Calculated properties

Formula  Symmetry  Theory  Remark  Enthalpy of formation [eV/atom]  experiment
H3Cu2O3Cl  R-3m  PBEsol  -  -0.84  Cu4Cl2(OH)6 (atacamite, Pnma): formation enthalpy = -396.2 kcal/mol
ordered GeS$_{0.5}$Se$_{0.5}$  R$\bar{3}$m  PBE  doubtful: it includes the strain energy of another functional's geometry  -0.21  -
SnPtS$_2$Se$_2$  P2/m  PBE+D3(BJ)  -  -0.45  -
SrCaNbTiO$_6$  F$\bar{4}$3m  MACE-MPA-0 (machine-learned potential)  -  -3.07  -